binary-encounter-Bethe (BEB) theory on G0W0 levels//ωB97X-D3(BJ) predicts that gaseous SiFBrI2 (name: bromofluorodiiodosilane) (remark: not checked against measurements) has a total electron-impact ionization cross section at 100 eV of 16.8 Å², a total electron-impact ionization cross section at 200 eV of 12.6 Å², a total electron-impact ionization cross section at 500 eV of 7.13 Å² and a total electron-impact ionization cross section at 1000 eV of 4.25 Å².
HSE06 hybrid DFT gives the Zn_Sn-Nb_Sn associate in cassiterite (SnO2) (most stable configuration of each charge state) (remark: the supercell may bias an open shell's anisotropy; not checked against measurements) a change in formation energy at a hydrostatic volume change of -1.5% (charge 0) of 4 meV, a change in formation energy at a hydrostatic volume change of +1.5% (charge 0) of -12 meV, a change in formation energy at -2% biaxial strain in the (001) plane (charge 0) of 60 meV, a change in formation energy at +2% biaxial strain in the (001) plane (charge 0) of -94 meV, a change in formation energy at -1% strain under uniaxial stress along [100] in the most favourable orientation (charge 0) of 6 meV and a change in formation energy at +1% strain under uniaxial stress along [100] in the most favourable orientation (charge 0) of -9 meV.
PBEsol ΔSCF on r2SCAN+rVV10 geometries predicts that an O atom (in C11H10Co2O5; bonded to C; O-C 1.14 Å) of the adsorbed product of the step CCTBA → CO* + C11H10Co2O5* (CCTBA dissociates at its Co-C bond) on bare Co(0001) (coverage 1.19 per nm²) (remark: its lab check passed, but had no case like this; the product may have lower forms; a charge-transfer final state, so the main line may lie higher) has a core-level O 1s binding energy (from the Fermi level, calibrated to one measured line) of 532.64 eV.
HSE06 on r2SCAN geometries predicts that Mn on Ga's site at the perfect basal screw dislocation in GaN (P63mc) (Burgers vector 1/3⟨11-20⟩, line along ⟨11-20⟩, core structure: shuffle set, in the middle of a six-membered ring, one defect per 12.7 Å of line) (remark: the same calculation in r2SCAN missed its lab check in Si) has a binding energy to the dislocation (positive if they attract, charge 0) of 1.27 eV, a binding energy to the dislocation (positive if they attract, charge +1) of 1.08 eV and a binding energy to the dislocation (positive if they attract, charge -1) of 0.87 eV.